Compound  Space group  Case  Theory  Remark  Electron affinity [eV]
(100) orthorhombic MgZn4Se4Te surface  Imm2, #44  8.2 Å film  GGA-PBEsol  -  3.76
(010) monoclinic Hg3S2Se surface  Cc, #9  12.7 Å film  r²SCAN  -  5.01
trigonal titanium diselenide  P-3c1, #165  two-dimensional crystal, 1 layer  MS1  -  5.25
4H-SiC  P63mc  (10-10) surface, 8.0 Å film, hydrogen-capped  LDA  -  2.19
(100) tetragonal Li2BaAs2 surface  I4/mmm, #139  6.7 Å film  HSE06  -  2.39
(001) monoclinic ZrSi2O6 surface  C2/c, #15  10.2 Å film  GGA-PBEsol  -  2.80
(11-20) trigonal LiBaAlF6 surface  P312, #149  5.1 Å film  r²SCAN  -  1.21
trigonal PbClI  P3m1, #156  two-dimensional crystal, 4 layers  LDA  doubtful  4.18